DFT results

When the step along [1-11] on the (110) surface of Nb [Im-3m] (obtained from the unreconstructed stepped (6 5 -1) surface with single-layer steps and 14.8 Å terraces) is calculated with DFT-PBEsol, the E_step(unrelaxed) − E_step(relaxed) per step period is 143 meV, the excess broken bonds over the flat terrace per repeat unit of the step edge (bond length ≤ 3.41 Å) is 2, the repeat distance along the step is 2.85 Å and the height of the surface step is 2.32 Å.
When intact adsorbed SiMe3Cl on clean m-ZrO2(-111) (0.75 nm⁻² coverage) is calculated with r2SCAN on r2SCAN+rVV10 geometries (remark: at best metastable, as a reacted form is lower), the vacuum level (VL) shift due to the adsorbate, referenced to the adsorbate-free surface is -0.79 eV.
When a Ga atom (bonded to 6 O; to 4 O without the defect; 2.44 Å from the defect) at interstitial H (charge -1; as a hydroxyl; nearest metals Ga at 2.4 Å, Ga at 2.4 Å, Ga at 2.5 Å, In at 2.7 Å and In at 2.9 Å) in amorphous In-Ga-Zn oxide (In:Ga:Zn = 1:4:1) is calculated with DFT-r2SCAN (remark: such values missed their lab check; a learned potential made the glass; metals trap two of the electrons, and in HSE06 such forms are almost never as stable as charge +1; includes a lasting rearrangement of the glass), the ⁷¹Ga quadrupole coupling constant (C_Q) is 20.2 MHz and the quadrupolar asymmetry is 0.67.
When an Ag_i center in diamond cubic Si [Fd-3m] (charge +1, atom: Si with 4 Si at 2.33 to 2.44 Å and 1 Ag at 2.50 Å, 2.5 Å from the defect) is calculated with HSE06 ΔSCF on r2SCAN geometries (remark: such values missed their lab check; one k-point can split like atoms by about 0.3 eV; the frozen core may make Si's shifts 10 to 20% too large), the Si 2p binding energy shift with respect to the pristine bulk is 0.56 eV.
We ran LC-ωPBE-D3(BJ)/SMD//B3LYP-D4 on the aqueous oxidation of the Ge-Ge bond of Ge(GeH3)(SiH3)(OH)-GeH3 (a cluster model of SiGe) by H2O2 (3 further explicit waters, etchant at 1 mol/L, multistep oxidation) (remark: this method missed its lab check; the change with temperature is unreliable; ωB97M-V's barriers for Ge and SiGe are far above those from measured etch rates) and found that its lg(k/s⁻¹) per bond from Eyring theory at 80 °C and c(etchant) = 1 mol/L is -14.3.
When a C atom (in C6H14N; bonded to 3 H and C; one of 4 alike) of the adsorbed product of the step SiH3(NiPr2) → SiH3* + NiPr2* on clean Ru(0001) surface (0.99 nm⁻² coverage) is calculated with r2SCAN ΔSCF on r2SCAN+rVV10 geometries (remark: its lab check passed, but had no case like this; the product may have lower forms; a charge-transfer final state, so the main line may lie higher), the C 1s core-electron binding energy (CEBE) from EF on a scale anchored to one measured line is 284.74 eV.
We ran DFT-r2SCAN on an O atom (bonded to 4 Zn; 2.61 Å from the defect) at an O vacancy holding one H (charge -1; as H on metal; the missing O was bonded to 2 In and 1 Ga; nearest metals Zn at 1.7 Å, In at 2.0 Å, In at 2.5 Å, Zn at 3.0 Å and Ga at 3.5 Å) in a-InGaZnO4 model prepared by cooling at 270 K/ps (remark: not checked against measurements; a learned potential made the glass; it may ionize in a larger cell; metals trap two of the electrons, and in HSE06 such forms are almost never as stable as charge +1; without the cell's charged background, about 0.2 eV higher per unit of positive charge; with the core hole its sign may differ) and found that its O 1s binding energy shift in the initial-state approximation, relative to the O mean in the pristine film is 0.25 eV and its initial-state contribution to the O 1s binding energy shift, referenced to the same atom with no defect present is 0.40 eV.
We ran RPBE on the jump of one host Si atom into a neighboring Si vacancy in Mo3Si [Pm-3n] (jump vector (0.5, 0.5, 0.5) in fractional coordinates, jump length 4.23 Å) (remark: not checked against measurements) and found that its forward hop barrier is 6.61 eV.
We ran optB88-vdW//rev-vdW-DF2 on C2H4_ad → CH2CH_ad + H_ad on IrSi (011) (Si-terminated, axes b < a < c) (remark: not checked against measurements) and found that its ΔEr (each adsorbed species calculated separately) is 0.28 eV.
We ran one-shot HSE06 on r2SCAN+rVV10 orbitals and geometries on a free-standing (100) film of 6 cation layers cut from non-polar orthorhombic (Pbcn) HfO2 (indexed on a 4.9 × 5.7 × 5.2 Å cell, bare) (remark: this method missed its lab check; the k-mesh can miss a band edge) and found that its ionization energy (IE) from the bulk VBM to the mean vacuum level of the two faces is 8.87 eV.
When HfCl4 adsorbed on a full inhibitor layer of tris(dimethylamino)(methyl)silane (bound by SiMe(NMe2)3 + H* → SiC5H15N2* + C2H7N; 1.4 per nm²) on amorphous SiO2 with 4.1 OH/nm² (10 Pa gas pressure, 1.45 nm² cell) is calculated with transition-state theory on r2SCAN+rVV10 (remark: not checked against measurements; one patch of a glass that a learned potential made; the slab has a lower form; with estimated vibrations), the log10(θ) at adsorption-desorption equilibrium for the intact molecule, 250 °C, reactions ignored is -5.3.
When the reaction O-H* + Ru(tmm)(CO)3 → O-Ru(CO)3(tmm·H)* (Ru(tmm)(CO)3 = tricarbonyl(trimethylenemethane)ruthenium) at a full inhibitor layer of butanethiol (bound by BuSH + OH* → C4H9S* + H2O; 2.7 per nm²) on amorphous TiO2 with 4.1 OH/nm² (10 Pa gas pressure, 1.46 nm² cell) is calculated with transition-state theory on HSE06-D3(BJ)//r2SCAN+rVV10 (remark: not checked against measurements; a higher saddle may lie on the way; a surface atom is drawn up, over an unknown barrier; an unconfirmed saddle; one patch of a glass that a learned potential made; the product can fall back, so it assumes a further step that takes 1 s; with estimated vibrations), the log10 of the site-normalised net rate (s⁻¹) at 150 °C, parallel reactions not considered is -13.9, the log10 of the site-normalised net rate (s⁻¹) at 250 °C, parallel reactions not considered is -11.8 and the log10 of the site-normalised net rate (s⁻¹) at 350 °C, parallel reactions not considered is -11.9.